Task: estimate the BSE on r2SCAN result for POF3 [P-3m1].
Answer: P K-edge linear dichroism 1.71 Mb and redshift of the first phosphorus K-edge peak from the conduction band onset by the Bethe-Salpeter equation 3.5 eV